Calculated properties

GaBP2 in #160; vdW-DF3-opt2; volume: 15.9 A^3/atom
VN4 in #2; DFT-HSE06 (remark: not the ground state); density of states within about 0.2 eV of the Fermi energy: 0.074 states/eV per atom; spin polarization ratio near the Fermi energy: 32.99 %; maximum site-projected spin moment: 2.258 μB
C3H5AuClN in #11; rVV10; volume: 12.1 A^3/atom
Ga2ZnBaGe in #22, F222 site ordering; optB88-vdW (remark: doubtful: it includes the strain energy of another functional's geometry); ΔHf: -0.44 eV atom⁻¹